Calculated properties

## orthorhombic PtSi(011) on top of rhombohedral CaPtF₆(011̄2)
r2SCAN+rVV10 results
remark: this method failed a lab check: work of separation
work of separation (WoS): 1.83 J/m²

## tetragonal BaHCl(001) on top of tetragonal AlInP₂(100) [zincblende (110)]
r2SCAN+rVV10 with HSE06 band edges results
valence band offset (BaHCl relative to AlInP₂): -1.54 eV
conduction band offset (BaHCl relative to AlInP₂): 0.71 eV

## SbSi3 on amorphous HfO2
r2SCAN with HSE06 band edges results
remark: a learned potential made the glass; doubtful
Schottky barrier height for holes: 4.10 eV

## Ni₂Ge–α-Ga₂O₃(0001) interface
r²SCAN results
interface energy E_int: 0.58 J/m²

## Zn(101̄0)/ML α-In₂Se₃ (tetrahedral In down)
r2SCAN+rVV10 with HSE06 band edges results
remark: this method failed a lab check: a barrier's change between two contacts, against spectra
Schottky barrier height for electrons: 0.226 eV
Schottky barrier height for holes: 1.311 eV

## Pbam PbZrO3(001) on Pca21 PtGeSe(010)
r2SCAN+rVV10 results
work of separation (WoS): 0.69 J/m²
minimum distance across the interface d_min: 2.93 Å
potential step due to the interface dipole: -0.01 eV

## tetragonal TiAl(101) on top of orthorhombic Gd₃GaO₆(110)
r2SCAN+rVV10 results
minimum distance across the interface d_min: 1.87 Å
potential step due to the interface dipole: 1.94 eV

## cubic GeTe(100) on top of cubic GaN(110)
r2SCAN+rVV10 with HSE06 band edges results
valence band offset (GeTe relative to GaN): 2.18 eV
conduction band offset (GeTe relative to GaN): -0.54 eV